crystal; space group; case; theory; remark; result
VCo2Si; Fm-3m; -; vdW-DF-cx; -; "electronic density of states near the Fermi level (within about 0.2 eV) 1.230 states/eV per atom; Fermi-surface average of vF 1.782 10⁵ m/s; spin polarization P close to the Fermi level 3.27 %; maximum spin magnetic moment on a single atom 0.919 μ_B"
Nb3MoN4; P-6m2; -; RPBE; -; electronic density of states near the Fermi level (within about 0.2 eV) 0.276 states/eV per atom
cubic AlPtMo6; No. 200; -; LDA; doubtful; electronic density of states near the Fermi level (within about 0.2 eV) 0.624 states/eV per atom
Fe2Ni; P-3m1; -1.2% biaxial strain in the (0001) plane; LDA; -; "electronic density of states near the Fermi level (within about 0.2 eV) 1.242 states/eV per atom; Fermi-surface average of vF 2.651 10⁵ m/s; spin polarization P close to the Fermi level -74.31 %; maximum spin magnetic moment on a single atom 2.640 μ_B"